DFT results

## LaYAl2O6 (P4/mmm)
MACE-MPA-0 (machine-learned potential) results
formation energy per atom: -3.40 eV/atom

## Ge5SiN8 (F-43m)
PET-MAD-S 1.6 (machine-learned potential) results
formation energy per atom: -0.22 eV/atom

## monoclinic Sn₄Ge₃Si₅ (#8)
PET-OMAD-S (machine-learned potential) results
formation energy per atom: 0.17 eV/atom

## hexagonal GaCN₂ (#194)
PET-OMAD-S (machine-learned potential) results
formation energy per atom: 0.13 eV/atom

## NaAgCl2 (R3m)
PET-OMat-S+D3(BJ) (machine-learned potential) results
formation energy per atom: -1.25 eV/atom

## hexagonal MoTaTe₄ (#187)
r2SCAN+rVV10 results
remark: doubtful: it includes the strain energy of another functional's geometry
formation energy per atom: -0.33 eV/atom

## tetragonal ordered BeS₀.₈Se₀.₂ (#119)
PET-OMAD-S (machine-learned potential) results
formation energy per atom: -1.05 eV/atom

## tetragonal BiTiSr₂O₆ (#123)
PBEsol results
formation energy per atom: -2.47 eV/atom

## cubic germanium telluride (#225)
LDA results
formation energy per atom: -0.06 eV/atom
measured: GeTe (R3m): formation enthalpy -7.8 kcal/mol (298 K)

## rhombohedral YScO₃ (#161)
LAK results
remark: doubtful: it includes the strain energy of another functional's geometry
formation energy per atom: -3.89 eV/atom

## tetragonal Bi₂MnMg (#129)
PBEsol results
formation energy per atom: 0.13 eV/atom

## orthorhombic Ti₃SrBa₂O₉ (#38)
PBE results
formation energy per atom: -3.11 eV/atom